Calculated properties

## α-alane (AlH₃), at a pressure of 15 GPa
DFT (LDA) results
average electron effective mass: 0.33 mₑ

## C₄H₁₂Sb₁₀S₈ (space group P1̄), at a pressure of 2 GPa
N12 results
calculated electronic band gap: 0.8 eV

## Cu₆NbTi₅ (space group Immm), fixed Ti₅NbIr₆ cell
vdW-DF3-opt2 results
mean density of states in a window of roughly ±0.4 eV centred on EF: 1.093 states/eV per atom

## AgAl₄Cu₂Ir (space group P3m1), -1.6% [0001] uniaxial strain
DFT-PBEsol results
mean density of states in a window of roughly ±0.2 eV centred on EF: 0.237 states/eV per atom
E(ε) − E(0): 3.048 meV/atom
longitudinal stress in uniaxial tension (+) or compression (−): -3.961 GPa

## GaIr₇ (space group Fm3̄m)
PET-MAD-S 1.6 (machine-learned potential) results
formation energy from the elements: -0.1 eV per atom

## Sr2LaMn2O7 (space group I4mm), no spin
rSCAN results
calculated electronic band gap: 0.0 eV

## Cu₅MgS₃Te₃ (space group P3m1)
DFT-r2SCAN results
mean atomic volume: 22 A^3/atom

## Pr2SeH4 (space group R-3m)
DFT-PBEsol results
net magnetic moment μ: 0.6 Bohr magnetons per atom